First-principles data

Within DFT-r2SCAN, an O atom (bonded to 3 In and 1 Zn; to 3 In without the defect; 3.32 Å from the defect) at interstitial H (charge -1; as H on metal; nearest metals In at 1.9 Å, In at 2.0 Å, Zn at 2.7 Å, In at 2.9 Å and In at 3.5 Å) in amorphous In-Zn-O with In:Zn = 5:1 (remark: not checked against measurements; a learned potential made the glass; usually not the lowest form at this charge; includes a lasting rearrangement of the glass; without the cell's charged background, about 0.2 eV higher per unit of positive charge; with the core hole its sign may differ) is found to have an initial-state O 1s binding-energy shift (relative to its element's mean in the defect-free film) of -0.14 eV and an initial-state O 1s binding-energy shift (relative to the same atom without the defect) of 0.28 eV.
An N atom (bonded to C and W, and to Mo of the surface; one of 2 alike) of intact adsorbed W(NtBu)2(NMe2)2 on bare Mo(110) surface (at a coverage of 0.65/nm²) was studied in RPBE ΔSCF on r²SCAN+rVV10 geometries (remark: not checked against measurements; partly dissociated, with a bond stretched by over 18%; at best metastable, as a reacted form is lower), where its core-level N 1s binding-energy shift (relative to N bonded to C and W in gaseous W(NtBu)2(NMe2)2, after adding the adsorbate-free surface's work function) equals -0.55 eV.
The band of the O-H stretch of hydrogen-bonded OH bonded to Si (2 modes per cell) at the reacting site before the step O-H* + O-MoOCl3* → (O)2MoOCl2* + HCl (earlier: MoOCl4 binds at O-H and loses Cl as HCl) on amorphous SiO$_{2}$ with 4.1 OH/nm² (in-plane cell area of 1.5 nm²) was studied in r²SCAN+rVV10 (remark: such values missed their lab check in r2SCAN+rVV10; one small patch, and a learned potential made the glass), where its harmonic wavenumber (intensity-weighted mean) equals 3610 cm-1 and its harmonic wavenumber with D in place of H equals 2633 cm-1.
Within rev-vdW-DF2//r²SCAN+rVV10, the removal of one surface atom as GeCl4(g) on initially bare rutile-phase GeO$_{2}$(110) with O replaced by Cl (2 Cl per O) at an areal density of 1.9 O nm⁻² (surface area of 1.07 nm² per cell) (remark: not checked against measurements; an upper bound; sensitive to the slab's thickness) is found to have a removal energy (at the easiest site found, with any ligands taken from the surface) of 2.59 eV.